DFT results

Q: What does transition-state theory on HSE06-D3(BJ)//r²SCAN+rVV10 give for the etch step (*CH2)(*O)2SiF + HF(g) + H2O(g) → (*O)2SiF2 + *CH3 + H2O(g) (HF breaking the Si-C back bond, with H2O as the proton's relay; CH2 in place of one of the site's O neighbours) on α-cristobalite SiO2(101) with 4.9 single Si-OH groups per nm² (1.63 nm^2 surface supercell) (remark: r2SCAN+rVV10 missed its lab check on barriers)?
A: The log10 of the rate constant of crossing the barrier in s⁻¹ (from the adsorbed state, 25 °C) is -26.7, the log10 of the rate constant of crossing the barrier in s⁻¹ (from the adsorbed state, 250 °C) is -10.3 and the log10 of the rate constant of crossing the barrier in s⁻¹ (from the adsorbed state, 600 °C) is -1.5.

Task: estimate the transition-state theory on RPBE//r²SCAN+rVV10 result for the reaction SiH2Cl* → SiH2* + Cl* (decomposition of an adsorbed fragment; the group's Cl moves to a surface Si atom that is three or more bonds from its site, and its Si atom bonds to a surface Si atom that is two bonds from its site) at the two atoms of one dimer (Si-SiH2Cl and Si-Cl) on otherwise clean Si(001)-2x1 strained in plane by +3.0% (periodic surface cell, 2.51 nm²) (remark: r2SCAN+rVV10 missed its lab check on barriers; a bare dimer is flat rather than buckled in some state; on this stretched face a flat dimer may be lower; the path was followed in a higher electronic state).
Answer: log10 of the rate constant of crossing the barrier in s⁻¹ (from an intermediate, 400 °C) 5.1, log10 of the rate constant of crossing the barrier in s⁻¹ (from an intermediate, 600 °C) 6.7, log10 of the rate constant of crossing the barrier in s⁻¹ (from an intermediate, 800 °C) 7.7 and log10 of the rate constant of crossing the barrier in s⁻¹ (from an intermediate, 1000 °C) 8.4

Q: What does transition-state theory on RPBE//r²SCAN+rVV10 give for the reaction H* + H* → H2(g) (recombinative desorption) at the two atoms of the upper terrace's last dimer (Ge-H and Ge-H) on otherwise clean Si(001)-2×1 with rebonded SB steps (4.73 nm² cell) (remark: r2SCAN+rVV10 missed its lab check on barriers; the steps were kept buckled, though a level form with spins is lower in some methods)?
A: The log10 of the rate constant of crossing the barrier in s⁻¹ (400 °C) is 2.1, the log10 of the rate constant of crossing the barrier in s⁻¹ (600 °C) is 4.9, the log10 of the rate constant of crossing the barrier in s⁻¹ (800 °C) is 6.6 and the log10 of the rate constant of crossing the barrier in s⁻¹ (1000 °C) is 7.8.